Simulation summary

Si(111), with one H on each top Si atom, reaction Si-H* + SiCl4 → Si-SiCl3* + HCl (ligand exchange on a hydrogen-ended surface), 1.15 nm² cell / HSE06-D3(BJ)//r²SCAN+rVV10 with a CCSD(T) cluster correction (remark: not checked against measurements) / activation barrier (from the adsorbed state) 2.96 eV / transition-state energy (relative to the separated reactants) 2.61 eV / reverse barrier (from the adsorbed products) 2.41 eV / overall barrier (largest rise from any state to a later one, desorption included) 2.96 eV
α-cristobalite SiO2(101) with 4.9 F atoms per nm², etch step (*O)SiF3 + H(g) → *O• + SiHF3(g) (H• breaking the last Si-O back bond, from the Si side; once the site has reacted with 2 HF), periodic surface cell, 1.63 nm² in area / HSE06-D3(BJ)//r²SCAN+rVV10 with a CCSD(T) cluster correction (remark: this method missed its lab check on barriers; semilocal DFT tends to lower or remove radicals' barriers) / activation barrier (from the adsorbed state) 2.71 eV / transition-state energy (relative to the separated reactants) 2.70 eV / reverse barrier (from the adsorbed products) 0.86 eV / overall barrier (largest rise from any state to a later one, desorption included) 2.71 eV